Calculated properties

amorphous InGaZnO4 (cooled at 270 K/ps), O atom (of a hydroxyl; neighbours In at 2.16 Å (which has 6 O), In at 2.25 Å (6 O), Zn at 2.26 Å (5 O), Zn at 2.45 Å (5 O); H at 0.969 Å; 0.97 Å from the defect) at interstitial H (charge +1; as a hydroxyl; nearest metals In at 2.5 Å, Zn at 2.5 Å, Zn at 2.7 Å, Zn at 2.7 Å and In at 2.7 Å)
functional: r2SCAN
remark: not checked against measurements; a learned potential made the glass; without the cell's charged background, about 0.2 eV higher per unit of positive charge; with the core hole its sign may differ
initial-state O 1s binding-energy shift (relative to its element's mean in the defect-free film): 0.90 eV
initial-state O 1s binding-energy shift (relative to the same atom without the defect): 1.48 eV